Simulation summary

[r2SCAN+rVV10] Ru4ThSi6 in #121: volume = 16.3 Å³ per atom
[r2SCAN+rVV10] Ag3S in #162: net moment = 0.00 μB per atom
[r2SCAN+rVV10] cesium uranate (001) in #62: ionization potential = 2.74 eV
[r2SCAN] Sc2O3 in C2/m: calculated least direct gap = 4.51 eV [measured: Sc2O3 (bixbyite, Ia-3): band gap = 6.3 eV]